DFT results

* diamond cubic Si [Fd-3m, cubic], pair made of a vacancy and the H interstitial (V_Si–H_i), charge -1, C3v symmetry, local vibrational mode: the 2nd highest of 2, a bend or wag of H across its bond to Si, 2-fold degenerate: r2SCAN meta-GGA (remark: the ground state's spin is unsure) harmonic frequency ω 578 cm-1, vibrational wavenumber in the harmonic approximation using a cell with 64 sites and a single k point 574 cm-1
* β-Si3N4 [P63/m], P on Si's site next to interstitial O, charge -1, Cs symmetry, local vibrational mode: the 2nd highest of 2 found about its light atoms, mostly of atoms other than the defect's P and O, in a phonon gap: r2SCAN meta-GGA (remark: its lab check passed, but had no case like this) harmonic frequency ω 796 cm-1
* bixbyite In2O3 [Ia-3], Al on In's site next to interstitial H, charge +1, C1 symmetry, local vibrational mode: the 2nd highest of 4, a bend or wag of H across its bond to O: RPBE at r2SCAN's lattice harmonic frequency ω 967 cm-1
* hydroxylated wurtzite ZnO(0001), with 5.6 bridging OH per nm², band of the bend of OH bonded to three Zn (the lower in wavenumber of 2 such; one mode per cell) at the reacting site before the step O-H* + MoO2Cl2 → O-MoO2Cl* + HCl, 1.1 nm² cell: rev-vdW-DF2 (remark: such values missed their lab check in r2SCAN+rVV10; the slab has an unscreened polarization field; less sure, as it couples to atoms that were held) harmonic frequency ω 412 cm-1
* zinc-blende GaP [F-43m], Cd on Ga's site next to interstitial H, charge 0, C3v symmetry, local vibrational mode: the highest of 4, mainly a stretch of P-H: r2SCAN meta-GGA harmonic frequency ω 2536 cm-1, vibrational wavenumber in the harmonic approximation using a cell with 64 sites and a single k point 2550 cm-1, wavenumber ν̃ in the harmonic approximation for ²H on the defect's H site 1816 cm-1
* m-HfO2, pair made of Mg on the Hf site and N on the O site (Mg_Hf–N_O), charge 0, at a 3-fold site of O, C1 symmetry, local vibrational mode: the only one, mainly a stretch of O-N: r2SCAN meta-GGA (remark: its lab check passed, but had no case like this) harmonic frequency ω 1031 cm-1, harmonic frequency ω with nitrogen-15 substituted for the defect's nitrogen-14 atom 1012 cm-1, harmonic vibrational frequency with ¹⁸O substituted for ¹⁶O at an O site 1.39 Å from the defect N atom 1006 cm-1
* amorphous SiO2 surface model (OH coverage = 4.1 nm⁻²), band of the antisymmetric deformation of CH3 bonded to N (4 modes per cell) at the reacting site before the step O-H* + O-SiMe2(NMe2)* → (O)2SiMe2* + HNMe2 (earlier: SiMe2(NMe2)2 binds at O-H and loses NMe2 as HNMe2), 1.5 nm² cell: DFT (PBEsol) (remark: such values missed their lab check in r2SCAN+rVV10; one small patch, and a learned potential made the glass) intensity-weighted ⟨ν̃_harm⟩ 1427 cm-1
* gaseous GaF2Br, name: bromodifluorogallium: ωB97X-D3(BJ) harmonic vibrational wavenumber (mode 1 of 6, in increasing order) 124 cm-1, harmonic vibrational wavenumber (mode 2 of 6, in increasing order) 174 cm-1, harmonic vibrational wavenumber (mode 3 of 6, in increasing order) 184 cm-1, harmonic vibrational wavenumber (mode 4 of 6, in increasing order) 337 cm-1, harmonic vibrational wavenumber (mode 5 of 6, in increasing order) 700 cm-1, harmonic vibrational wavenumber (mode 6 of 6, in increasing order) 736 cm-1
* gaseous VOF2, name: difluorooxovanadium: ωB97X-D3(BJ) harmonic vibrational wavenumber (mode 1 of 6, in increasing order) 58 cm-1, harmonic vibrational wavenumber (mode 2 of 6, in increasing order) 197 cm-1, harmonic vibrational wavenumber (mode 3 of 6, in increasing order) 284 cm-1, harmonic vibrational wavenumber (mode 4 of 6, in increasing order) 679 cm-1, harmonic vibrational wavenumber (mode 5 of 6, in increasing order) 790 cm-1, harmonic vibrational wavenumber (mode 6 of 6, in increasing order) 1157 cm-1
* gaseous MoCl3⁺, triplet, cation of: molybdenum trichloride: ωB97X-D3(BJ) harmonic vibrational wavenumber (mode 1 of 6, in increasing order) 24 cm-1, harmonic vibrational wavenumber (mode 2 of 6, in increasing order) 44 cm-1, harmonic vibrational wavenumber (mode 3 of 6, in increasing order) 114 cm-1, harmonic vibrational wavenumber (mode 4 of 6, in increasing order) 458 cm-1, harmonic vibrational wavenumber (mode 5 of 6, in increasing order) 497 cm-1, harmonic vibrational wavenumber (mode 6 of 6, in increasing order) 520 cm-1
* monoclinic Ga2O3, pair made of Hf on the Ga site and the H interstitial (Hf_Ga–H_i), charge 0, at a 6-fold site of Ga, Cs symmetry, local vibrational mode: the 2nd highest of 3: PBEsol at r2SCAN's lattice vibrational wavenumber in the harmonic approximation using a cell with 80 sites and a single k point 1234 cm-1
* hydroxylated (-111)-oriented monoclinic ZrO2 surface with 2.3 × 10¹⁴ terminal OH, 2.3 × 10¹⁴ bridging OH and 2.3 × 10¹⁴ H2O per cm², band of the bend of OH bonded to two Zr (the higher in wavenumber of 2 such; 3 modes per cell), 1.3 nm² cell: r2SCAN+rVV10 (remark: such values missed their lab check in r2SCAN+rVV10) intensity-weighted ⟨ν̃_harm⟩ 910 cm-1, harmonic freq. (deuterated, H → D) 663 cm-1
* 4H-SiC, pair made of As on the Si site and the O interstitial (As_Si–O_i), 4H polytype, charge -1, Cs symmetry, local vibrational mode: the only one, mostly of atoms other than the defect's O, in a phonon gap: PBEsol at r2SCAN's lattice (remark: its lab check passed, but had no case like this) harmonic frequency ω 626 cm-1
* HfSiO4 [I41/amd], Si on Hf's site next to interstitial H, charge -1, C1 symmetry, local vibrational mode: the highest of 4, mainly a stretch of Si-H: PBEsol at r2SCAN's lattice harmonic frequency ω 2538 cm-1
* amorphous Ta2O5 surface model (OH coverage = 4.7 nm⁻²), band of the O-H stretch of OH bonded to two Ta (the higher in wavenumber of 2 such; one mode per cell), 1.3 nm² cell: rev-vdW-DF2 (remark: such values missed their lab check in r2SCAN+rVV10; one small patch, and a learned potential made the glass) harmonic frequency ω 3684 cm-1
* alpha-Ge, substitutional O (O_Ge), at the measured lattice, charge -2, Cs symmetry, local vibrational mode: the highest of 2, an asymmetric Ge-O-Ge stretch: RPBE vibrational wavenumber in the harmonic approximation using a cell with 64 sites and a single k point 558 cm-1
* gaseous BeF2⁻, doublet, anion of: beryllium difluoride: ωB97X-D3(BJ) (remark: the ion is at best metastable) harmonic vibrational wavenumber (mode 1 of 3, in increasing order) 286 cm-1, harmonic vibrational wavenumber (mode 2 of 3, in increasing order) 700 cm-1, harmonic vibrational wavenumber (mode 3 of 3, in increasing order) 1201 cm-1
* NH2/H-terminated AlN(10-10) (one NH2 on each surface Al, one H on each surface N), band of the scissor of NH2 bonded to Al (4 modes per cell) at the reacting site after the step N-H* + HfCl4 → N-HfCl3* + HCl, 0.9 nm² cell: DFT (PBEsol) (remark: the product may have lower forms) intensity-weighted ⟨ν̃_harm⟩ 1514 cm-1
* amorphous Al2O3 surface model (OH coverage = 7.2 nm⁻²), band of the bend of OH bonded to two Al (the highest in wavenumber of 6 such; one mode per cell), 1.1 nm² cell: DFT (PBEsol) (remark: such values missed their lab check in r2SCAN+rVV10; one small patch, and a learned potential made the glass) harmonic frequency ω 1076 cm-1
* Ru(0001) with no preadsorbed species, band of the twist of NH2 bonded to N and Ru (mixed with the rock of NH2 bonded to N and Ru; one mode per cell) at the reacting site after the step N2H4 → NHNH2* + H* (N2H4 dissociates at a bond to H), 1.0 nm² cell: DFT (PBEsol) (remark: such values missed their lab check in r2SCAN+rVV10; the product may have lower forms) harmonic frequency ω 1179 cm-1
* Si2N2O [Cmc21], N on O's site next to interstitial H, charge 0, Cs symmetry, local vibrational mode: the highest of 2, mainly a stretch of N-H: r2SCAN meta-GGA harmonic frequency ω 3513 cm-1, wavenumber ν̃ in the harmonic approximation for ²H on the defect's H site 2566 cm-1, harmonic frequency ω with nitrogen-15 substituted for the defect's nitrogen-14 atom 3506 cm-1
* gaseous OBr2⁻, doublet, anion of: oxygen dibromide: ωB97X-D3(BJ) harmonic vibrational wavenumber (mode 1 of 3, in increasing order) 91 cm-1, harmonic vibrational wavenumber (mode 2 of 3, in increasing order) 253 cm-1, harmonic vibrational wavenumber (mode 3 of 3, in increasing order) 668 cm-1
* Si0.5Ge0.5(100)-(2×1) at 1 ML H coverage (one H on each dimer atom), band of the Ge-H stretch of GeH bonded to two Ge and Si (one mode per cell) at the reacting site after the step Si-H* + Hf(NMe2)4 → Si-Hf(NMe2)3* + HNMe2, 1.2 nm² cell: DFT (PBEsol) (remark: one random arrangement of the alloy; the product may have lower forms) harmonic frequency ω 1954 cm-1
* InGaZnO4 [P2/m, monoclinic], N on the O site (N_O), Ga and Zn ordered in rows, charge +4, C1 symmetry, local vibrational mode: the 2nd highest of 3 found about its light atoms, an asymmetric O-N-O stretch: r2SCAN meta-GGA (remark: its lab check passed, but had no case like this; further local modes may be missing) harmonic frequency ω 925 cm-1, harmonic frequency ω with nitrogen-15 substituted for the defect's nitrogen-14 atom 906 cm-1